According to r²SCAN ΔSCF on r²SCAN+rVV10 geometries, a C atom (in C12H28HfO4; bonded to 3 H and C; one of 8 alike) of reacted Hf(OiPr)4 (split into C9H21HfO3 (on O) and C3H7O (on Si)) on OH-terminated amorphous SiO₂ (4.1 OH nm⁻²) (0.34 nm⁻² coverage) (remark: not checked against measurements; one small patch, and a learned potential made the glass; the surface is metastable, as it has a lower form; other products may be lower) has a core-level C 1s binding-energy shift (relative to C bonded to 3 H and C in gaseous Hf(OiPr)4) of -0.12 eV, an initial-state part of the C 1s shift (relative to C bonded to 3 H and C in gaseous Hf(OiPr)4) of 0.30 eV and a final-state (screening) part of the C 1s shift (relative to C bonded to 3 H and C in gaseous Hf(OiPr)4) of -0.42 eV. At the HSE06 ΔSCF on r²SCAN+rVV10 geometries level, a C atom (bonded to H and 2 C) of intact adsorbed acetylacetone (enol) on hydroxylated monoclinic HfO₂ (001) facet with 7.6 μ-OH groups per nm² (0.95 nm⁻² coverage) (remark: not checked against measurements; at best metastable, as a reacted form is lower) shows a C 1s binding energy shift relative to C bonded to H and 2 C in gas-phase acetylacetone of -0.30 eV. At the r²SCAN ΔSCF on r²SCAN+rVV10 geometries level, a C atom (in C2H5Ga; bonded to 2 H, C and Ga) of the adsorbed product of the step O-H* + O-GaEt2* → (O)2GaEt* + C2H6 (earlier: GaEt3 binds at O-H and loses Et as C2H6) on hydroxylated α-Al₂O₃(0001) termination with 15.3 μ-OH/nm² (0.73 nm⁻² coverage) (remark: not checked against measurements; the product may have lower forms) shows a C 1s binding energy shift referenced to C bonded to 2 H, C and Ga in gaseous triethylgallium of -1.10 eV, an initial-state contribution to the C 1s core-level shift relative to C bonded to 2 H, C and Ga in gas-phase GaEt3 of -0.45 eV and a final-state (screening) part of the C 1s shift (relative to C bonded to 2 H, C and Ga in gaseous GaEt3) of -0.65 eV. According to PBEsol ΔSCF on r²SCAN+rVV10 geometries, a C atom (in a molecule with no bond to the surface; bonded to 3 H and N; one of 8 alike) of intact adsorbed Zr(NMe2)4 on β-Si3N4(0001) with 6.0 NH2 and 6.0 NH per nm² (coverage 0.67 per nm²) (remark: not checked against measurements) has a C 1s BE shift relative to the average over 8 C atoms with 3 H and one N neighbor in free Zr(NMe2)4 molecules of -1.04 eV.